Compound  Space group  Functional  Average volume per atom [Å^3/atom]
NbCoSi  F-43m  DFT (r2SCAN)  14.6